Computed values

r²SCAN predicts that Pt2As2O7 (Fd-3m) has an electron DOS mass mde of 3.0 m₀, a conduction-band effective DOS at 300 K of 1.3e+20 cm⁻³, an E_CB2 − E_CB1 of 0.00 eV, a hole mass of 1.4 m₀, a valence band DOS mass of 2.9 m₀ and an effective density of states in the valence band at 300 K of 1.2e+20 cm⁻³.
r²SCAN+U gives Li3Co(BO3)2 (P-1) an electron DOS mass mde of 22 m₀, a conduction-band effective DOS at 300 K of 2.6e+21 cm⁻³, a separation between the lowest conduction band and the next one of the same spin of 0.01 eV, a hole mass of 22 m₀, a valence band DOS mass of 18 m₀ and an effective density of states in the valence band at 300 K of 2e+21 cm⁻³.
r²SCAN+U gives the sodium lithium cerium iodide NaLi2CeI6 (R3) an electron DOS mass mde of 31 m₀, a conduction-band effective DOS at 300 K of 4.3e+21 cm⁻³, a separation between the lowest conduction band and the next one of the same spin of 0.00 eV, an energy separation to the opposite-spin conduction band minimum of 0.87 eV, a valence band DOS mass of 22 m₀ and an effective density of states in the valence band at 300 K of 2.6e+21 cm⁻³.
r²SCAN predicts that Pu3Na4SbS8 (R-3m) has an electron DOS mass mde of 16 m₀, a conduction-band effective DOS at 300 K of 1.5e+21 cm⁻³, a separation between the lowest conduction band and the next one of the same spin of 0.00 eV, an energy separation to the opposite-spin conduction band minimum of 0.50 eV, a valence band DOS mass of 22 m₀ and an effective density of states in the valence band at 300 K of 2.6e+21 cm⁻³.
r²SCAN gives the protactinium plutonium oxide PaPu2O8 (P1) an electron DOS mass mde of 6.3 m₀, a conduction-band effective DOS at 300 K of 4e+20 cm⁻³, a separation between the lowest conduction band and the next one of the same spin of 0.11 eV, an energy separation to the opposite-spin conduction band minimum of 0.64 eV, a hole mass of 15 m₀ and a valence band DOS mass of 9.6 m₀.
r²SCAN gives the lead yttrium copper oxide PbYCuO3 (Cmcm) an electron DOS mass mde of 4.7 m₀, a conduction-band effective DOS at 300 K of 2.5e+20 cm⁻³, an E_CB2 − E_CB1 of 0.00 eV, a hole mass of 1.4 m₀, a valence band DOS mass of 3.8 m₀ and an effective density of states in the valence band at 300 K of 1.9e+20 cm⁻³.
r²SCAN+rVV10 predicts that the rubidium manganese neptunium sulfide Rb2MnNp3S8 (R3m) has an electron DOS mass mde of 13 m₀, a conduction-band effective DOS at 300 K of 1.2e+21 cm⁻³, a separation between the lowest conduction band and the next one of the same spin of 0.02 eV, a hole mass of 3.4 m₀, a valence band DOS mass of 4.1 m₀ and an effective density of states in the valence band at 300 K of 2.1e+20 cm⁻³.
r²SCAN+rVV10 gives KPbBiSe3 (P21/m) an electron DOS mass mde of 0.44 m₀, a conduction-band effective DOS at 300 K of 7.2e+18 cm⁻³, an E_CB2 − E_CB1 of 0.66 eV, a hole mass of 1.0 m₀, a valence band DOS mass of 1.5 m₀ and an effective density of states in the valence band at 300 K of 4.4e+19 cm⁻³.
r²SCAN+rVV10 gives C15H18O3 (C2) an electron DOS mass mde of 4.1 m₀, a conduction-band effective DOS at 300 K of 2.1e+20 cm⁻³, an E_CB2 − E_CB1 of 0.57 eV, a hole mass of 5.6 m₀, a valence band DOS mass of 6.0 m₀ and an effective density of states in the valence band at 300 K of 3.7e+20 cm⁻³.
r²SCAN gives the lead copper neptunium sulfide Pb2CuNpS5 (Cmc2_1) an electron DOS mass mde of 4.1 m₀, a conduction-band effective DOS at 300 K of 2.1e+20 cm⁻³, a separation between the lowest conduction band and the next one of the same spin of 0.00 eV, an energy separation to the opposite-spin conduction band minimum of 1.07 eV, a hole mass of 1.4 m₀ and a valence band DOS mass of 1.4 m₀.
r²SCAN+rVV10 gives C20H44Li2N4 (P-1) an electron DOS mass mde of 5.6 m₀, a conduction-band effective DOS at 300 K of 3.4e+20 cm⁻³, an E_CB2 − E_CB1 of 0.21 eV, a hole mass of 7.4 m₀, a valence band DOS mass of 5.7 m₀ and an effective density of states in the valence band at 300 K of 3.4e+20 cm⁻³.
r²SCAN+rVV10 gives the cesium sodium thallium iodide Cs2NaTlI4 (P2/m) an electron DOS mass mde of 0.66 m₀, a conduction-band effective DOS at 300 K of 1.4e+19 cm⁻³, an E_CB2 − E_CB1 of 0.59 eV, a hole mass of 1.7 m₀, a valence band DOS mass of 2.7 m₀ and an effective density of states in the valence band at 300 K of 1.1e+20 cm⁻³.
r²SCAN+U predicts that Fe2(OH)3Cl (P21/c) has an electron DOS mass mde of 0.39 m₀, a conduction-band effective DOS at 300 K of 6.2e+18 cm⁻³, a separation between the lowest conduction band and the next one of the same spin of 0.42 eV, an energy separation to the opposite-spin conduction band minimum of 0.01 eV, a valence band DOS mass of 27 m₀ and an effective density of states in the valence band at 300 K of 3.5e+21 cm⁻³.
r²SCAN+rVV10 predicts that Ba2CaP2 (P21/c) has an electron DOS mass mde of 2.0 m₀, a conduction-band effective DOS at 300 K of 7.2e+19 cm⁻³, an E_CB2 − E_CB1 of 0.14 eV, a hole mass of 3.4 m₀, a valence band DOS mass of 4.4 m₀ and an effective density of states in the valence band at 300 K of 2.3e+20 cm⁻³.
r²SCAN gives SmVO4 (I41/amd) an electron DOS mass mde of 1.1 m₀, a conduction-band effective DOS at 300 K of 3.1e+19 cm⁻³, an E_CB2 − E_CB1 of 0.69 eV, a hole mass of 4.3 m₀, a valence band DOS mass of 7.0 m₀ and an effective density of states in the valence band at 300 K of 4.7e+20 cm⁻³.
r²SCAN+U predicts that CrAmCmHfO6 (F-43m) has an electron DOS mass mde of 20 m₀, a conduction-band effective DOS at 300 K of 2.2e+21 cm⁻³, a separation between the lowest conduction band and the next one of the same spin of 0.00 eV, an energy separation to the opposite-spin conduction band minimum of 0.68 eV, a hole mass of 2.4 m₀ and a valence band DOS mass of 7.7 m₀.